Crystal & Space group & Case & Method & Result \\
\hline
tetragonal LaPtGe & I41md & - & DFT (PBEsol) & mean density of states in a window of roughly ±0.2 eV centred on EF 0.652 states/eV per atom \\
VFeB2 & Amm2 & Cu substituting for Fe, 1 in 7 & SevenNet-l3i5 (machine-learned potential) & substitution energy 1.4 eV \\
Zr3Al & - & (0001) slab, around 10 angstroms thick, outermost zirconium swapped out for hafnium & DFT (PBEsol) & E_vac − EF 4.3 eV \\
tetragonal Ag6InSn & P4/mmm & - & DFT (PBE) & mean density of states in a window of roughly ±0.4 eV centred on EF 0.280 states/eV per atom \\